Calculated properties

- AgInFe2Te4 (space group I-42m), +1.5% biaxial strain in the (001) plane: PBEsol unit-cell edge length a 6.232 Å, lattice constant c 11.95 Å, ρ 6.045 g cm⁻³, average nearest-neighbour interatomic distance 2.609 Å, smallest first-neighbour distance of iron 2.550 Å, distance from iron to the furthest atom in its first coordination sphere 2.550 Å
- Sr2HfSnO6 (space group I4/m): PBEsol unit-cell edge length a 5.698 Å, lattice constant c 8.220 Å, ρ 7.072 g cm⁻³, average nearest-neighbour interatomic distance 2.164 Å
- B2 ScCd (space group Pm-3m, #221), at 1 GPa: PBE unit-cell edge length a 3.528 Å, ρ 5.951 g cm⁻³, average nearest-neighbour interatomic distance 3.055 Å, ⟨d⟩ from the Sc site to its 8 NNs 3.055 Å; vs experiment: ScCd (CsCl type, Pm-3m) at ambient pressure: a = 3.513 Å (298 K)
- Pb2AsI (space group Amm2), at 1 GPa: rev-vdW-DF2 unit-cell edge length a 4.545 Å, unit-cell edge length b 4.458 Å, lattice constant c 12.56 Å, ρ 8.043 g cm⁻³, average nearest-neighbour interatomic distance 2.946 Å, smallest first-neighbour distance of lead 2.689 Å